{"formula": "a Si dangling bond (backed by three Si) near the interface of HfSiO4 on Si(001)", "case": "0.6 Å into the Si from interface 1, the upper (001) face of Si against HfSiO4, total charge 0, reaction: Si• + H2S → Si-SH + H", "xc": "DFT (r2SCAN)", "remark": "one path at one site in one model; the released atom ends up bonded, not free; an end point may not be fully relaxed; the path dips below its start; not checked against measurements", "energy of the initial state relative to the neutral dangling bond alone and H2S in the gas [eV]": 0.39}
{"formula": "interfacial Si dangling bond (O₂Si back-bonds) at the Si(110)/SiO2 interface", "case": "1.4 Å into the amorphous SiO2 from interface 1, total charge 0, reaction: among the atoms of Si• + H2S, a step that breaks S-H and forms Si-H", "xc": "DFT (r2SCAN)", "remark": "one path at one site in one model; the reactants have a lower arrangement; not checked against measurements", "energy of the initial state relative to the neutral dangling bond alone and H2S in the gas [eV]": 0.57}